{"compound": "θ-TaN(0001), with a full layer of NH in the places of the next N versus amorphous Si3N4 with 4.3 NH2 and 4.3 NH per nm²", "system": "initial uptake of MoF6 with no inhibitor, precursor pressure of 10 Pa", "method": "transition-state theory on optB88-vdW//r²SCAN+rVV10 (no better than guessing on published processes)", "remark": "r2SCAN+rVV10 missed its lab check on sticking probabilities; first steps on ideal surfaces, not a film's selectivity; one patch of a glass that a learned potential made; the limits are for a further step that takes 1 s or no time; the slab has a lower form; this approach missed its lab check on selectivity; uptake on NH-covered TaN may be too high", "lower limit of log10 of the uptake rate on NH-covered TaN over that on Si3N4 (250 °C)": -5.3, "lower limit of log10 of the uptake rate on NH-covered TaN over that on Si3N4 (550 °C)": -4.1, "upper limit of log10 of the uptake rate on NH-covered TaN over that on Si3N4 (250 °C)": 0.5, "upper limit of log10 of the uptake rate on NH-covered TaN over that on Si3N4 (550 °C)": -3.1}